crystal; symmetry; theory; mean distance from the K site to its 10 nearest neighbours [Å]
Hg2PdK2Cl8; C2/m; HSE06; 3.514